compound, symmetry, system, theory, calculated smallest valence-to-conduction band gap at the same k-point [eV], lab value
Zn4S3Se, P3m1, -, HSE06@PBE, 2.769, -
Sb2S3, "R-3m, rhombohedral", -1% (0001) biaxial strain, PBE+D3(BJ), 0.244, "unstrained Sb2S3 (Pnma): smallest direct gap = 1.72 eV (single crystal, direct, optical absorption)"